{"compound": "Ge", "space_group": "Fd-3m", "system": "recoiling Ge atom, bonded to 4 Ge, 144-atom cell at 0 K, kicked about 3° off [111], 3° from pointing at a bonded neighbour, on a line that passes 0.1 Å from the Ge atom 2.5 Å ahead, one trajectory after a recoil of 11.9 eV", "method": "r²SCAN molecular dynamics", "residual Ge vacancy count": 1, "final count of defect atoms (interstitials + shifted atoms + antisites)": 1, "number of atoms that replaced another atom of the same element": 0.00, "distance between the initial and final positions of the primary knock-on atom (PKA) [Å]": 0.4}
{"compound": "ordered Si0.5Ge0.5", "space_group": "F-43m", "system": "recoiling Ge atom, bonded to 4 Si, 144-atom cell at 0 K, kicked along [0.17 -1 0.01], 48° from pointing at a bonded neighbour, on a line that passes 1.6 Å from the Si atom 4.3 Å ahead, one trajectory after a recoil of 18.8 eV", "method": "r²SCAN molecular dynamics", "residual Ge vacancy count": 0.00, "residual Si vacancy count": 1, "final count of defect atoms (interstitials + shifted atoms + antisites)": 2, "number of atoms that replaced another atom of the same element": 1, "distance between the initial and final positions of the primary knock-on atom (PKA) [Å]": 5.4}